| Formula | Symmetry | Theory | Ratio of electrical conductivity to relaxation time along the highest-conductivity axis at 900 K without doping [×10¹⁸ per Ω m s] | Second-highest principal conductivity over scattering time at 900 K without doping [×10¹⁸ per Ω m s] | σ3/τ (undoped, 900 K) [×10¹⁸ per Ω m s] |
|---|---|---|---|---|---|
| CdO6Sr2U | P2_1/c | r2SCAN + spin-orbit coupling | 0.00023 | 0.00018 | 0.00018 |